We ran LAK on r²SCAN geometries on an In atom (bonded to 6 O; 2.63 Å from the defect) at interstitial H (charge -1; as a hydroxyl; nearest metals Ga at 2.4 Å, In at 2.6 Å, In at 2.7 Å, In at 2.8 Å and In at 2.9 Å) in a-InGaO (In:Ga = 3:1) (remark: such values missed their lab check, which had only other elements; a learned potential made the glass; metals trap two of the electrons, and in HSE06 such forms are almost never as stable as charge +1; includes a lasting rearrangement of the glass) and found that its quadrupole coupling C_Q of ¹¹⁵In is -239 MHz.

We ran HSE06 on r²SCAN geometries on CSi (P6_3mc) (6H, relaxed (pure) shear in the (0001)[1-100] system) (remark: on a coarse k-mesh that may miss the band edges) and found that its band gap (at r2SCAN's highest stress) is 0.77 eV.

When the aqueous cleavage of the B-N bond of B(NH2)2-NHB(NH2)2 (a cluster model of boron nitride) by HF with H3O⁺ (3 further explicit waters, etchant at 1 mol/L, its parts already together, associative path) is calculated with ωB97M-V/SMD//B3LYP-D4 (remark: this method missed its lab check), the electronic energy of the reactant complex relative to the separated reactants is -119.3 kJ/mol, the electronic energy of the first transition state relative to the separated reactants (B-F forms) is -99.2 kJ/mol, the electronic energy of the first intermediate relative to the separated reactants (adduct) is -159.0 kJ/mol, the electronic energy of the second transition state relative to the separated reactants (H transfer) is -142.6 kJ/mol, the electronic energy of the second intermediate relative to the separated reactants (adduct) is -195.5 kJ/mol and the electronic energy of the third transition state relative to the separated reactants (H transfer) is -134.6 kJ/mol.

When a Zr atom (in Cl2Zr; bonded to 2 Cl, and to 3 O of the surface) of the adsorbed product of the step O-H* + O-ZrCl3* → (O)2ZrCl2* + HCl (earlier: ZrCl4 binds at O-H and loses Cl as HCl) on α-Al2O3 (0001) (hydroxylated, bridging OH: 15.3 nm⁻²) (at a coverage of 0.73/nm²) is calculated with r²SCAN on r²SCAN+rVV10 geometries (remark: the product may have lower forms), the Bader charge of Zr (ground state) is 2.54 e, the Bader charge of Zr (with the core hole, counting its charge) is 2.55 e and the adsorbate's gain of Bader electrons with the core hole (which overstates the charge transfer) is 0.62.

We ran rev-vdW-DF2 on H adatom on Ir-precovered (19.1 per nm²), Si-terminated IrSi(011) (axes b < a < c) (slab area 1.57 × 10⁻¹⁴ cm² per cell) (remark: this method missed its lab check on clean surfaces) and found that its formation energy (against H2(g)) is -0.71 eV and its change in adsorption energy from the clean surface (positive if weaker) is -0.34 eV.

When the complex formed by hafnium-site silicon and hafnium-site niobium in monoclinic HfO2 (P2_1/c) (lowest-energy structure taken separately for each charge) is calculated with DFT-HSE06 (remark: not checked against measurements), the relaxation volume (charge -1, Fermi level at the valence band top) is -4.9 Å³ and the relaxation volume (charge -1, Fermi level at the conduction band bottom) is -5.0 Å³.

When loss of CH3 from adsorbed Ti(CH3)Cl3, giving TiCl3* and CH3*, on Al-terminated Al3Ti(110) already carrying 5.7 C2H5 per nm² (slab area 1.4 × 10⁻¹⁴ cm² per cell) is calculated with harmonic transition-state theory on optB88-vdW//rev-vdW-DF2 (remark: the same calculation in rev-vdW-DF2 missed its lab check on clean surfaces' barriers; an adsorbed state may be short-lived; the program warned about an electronic state; the layer rearranges into a higher form than its reference, and a lower one may exist; a lower path may have been missed; only an estimate, as no saddle converged; may be too fast, as any rise to the separated fragments isn't counted), the log10 of the forward rate constant in s⁻¹ (200 °C) is -8.8, the log10 of the forward rate constant in s⁻¹ (300 °C) is -5.1 and the log10 of the forward rate constant in s⁻¹ (400 °C) is -2.5.

We ran r²SCAN+rVV10//rev-vdW-DF2 on the reaction Ti(HN(CH3)2)(N(CH3)2)2Cp(NH)* → Ti(N(CH3)2)2Cp(NH)* + HN(CH3)2* on N/Ti-terminated TiN(100) (remark: the same calculation in rev-vdW-DF2 missed its lab check; only an estimate, as no saddle converged) and found that its activation barrier from the adsorbed reactant is 0.30 eV.